Task: estimate the LDA+U+SOC result for the rock-salt neodymium monophosphide (001) surface (t_film = 5.8 Å).
Answer: largest on-site spin moment 2.791 μB and magnitude of the largest atomic orbital magnetic moment 3.931 μB

Task: estimate the HSE06 result for BaBiP2Pd4 [P4/mmm].
Answer: D(E) averaged from about 0.4 eV below to about 0.4 eV above E_F 0.473 states/eV per atom

Q: What does r2SCAN give for Br substituting for Se (site 1 of 2) in Hg2Zn3S3Se2 [R3m] (1 in 8)?
A: The a is 3.987 Å, the unit-cell edge length c is 51.11 Å, the average bond length at the dopant site (4 nearest neighbors) is 2.836 Å and the change in average atomic volume is 1.167 %.

Q: What does MACE-MPA-0 (machine-learned potential) give for the GaNiPtSc (10-10) surface [P63mc] (t_film = 3.6 Å)?
A: The surface formation energy is 1.76 J/m^2.

Q: What does optPBE-vdW give for the point defect Mg_Ti in ordered Zr0.5Ti0.5Te2 [P2/m] (1 out of 4)?
A: The D(E) averaged from about 0.4 eV below to about 0.4 eV above E_F is 0.381 states/eV per atom.

Task: estimate the r2SCAN+rVV10 result for the Cr4FeNb5 (101) surface [P4/mmm] (t_film = 12.0 Å).
Answer: calculated energy band gap 0.00 eV

Q: What does RS-DDH give for the point defect Br_Cl (next to 1 Na and 1 Sc) in Cl6In2NaSc [R3] (1 out of 18)?
A: The calculated maximum gap around the Fermi energy is 4.991 eV and the calculated energy gap between occupied and unoccupied states is 4.991 eV.

Task: estimate the r2SCAN result for the neutral point defect V_Mg in Mg2Ni3Si Laves phase (supercell size: 24 atoms).
Answer: average outward relaxation of the first-neighbor shell around the defect -0.024 Å and largest host-atom relaxation distance 0.455 Å